Simulation summary

- rutile TiO2, ruthenium at the titanium position, charge +3, spin 1/2, about Cs symmetry, nucleus: Ru with 6 O at 1.74 to 2.13 Å, part of the defect and with the most spin: PBEsol on HSE06 geometries (remark: transition-metal guests' couplings missed their lab check; the orbital term is left out, and may be large) isotropic ¹⁰¹Ru hyperfine coupling a 42.8 MHz, axial ¹⁰¹Ru hyperfine coupling b (A∥ = a + 2b) 29.6 MHz